Computed values

compound & space group & case & theory & remark & result \\
\hline
MoNbTe₄ & - & sheet & DFT (PBE) & - & work function 5.07 eV \\
Tl₆SiGeF₁₄ & #65 & at p = 1.5 GPa & SevenNet-0 (machine-learned potential) & - & volume 17.0 Å³/atom \\
Be₂RuPt & #123 & - & DFT (PBE) & without LO-TO splitting & highest zone-center phonon frequency 481 cm-1 \\
Cu₂CdTiSe₄ & #121 & - & SevenNet-l3i5 (machine-learned potential) & - & bulk modulus 56 GPa \\